First-principles data

SnSi$_{2}$As$_{4}$ [P-42m, #111], neutral antisite As on the Sn sublattice (As$_{Sn}$), 28-atom simulation cell | r2SCAN | average outward displacement of the defect's nearest neighbors -0.066 Å | greatest distance moved by any host atom 0.092 Å
La$_{6}$SnP$_{2}$Se$_{3}$ [P-1, #2], neutral P monovacancy (V$_{P}$), 36-atom supercell, elemental reference states | r2SCAN+SOC (remark: doubtful: it includes the strain energy of another functional's geometry) | E$_{form}$ 4.4 eV
SrAu$_{2}$SnS$_{4}$(100) [I222, #23], 12.9 Å thick film | r2SCAN | electron affinity χ 4.0 eV
Si$_{4}$CSn$_{3}$ [Cm, #8] | r2SCAN | maximum zone-centre vibrational frequency of the computational cell 789.5 cm^-1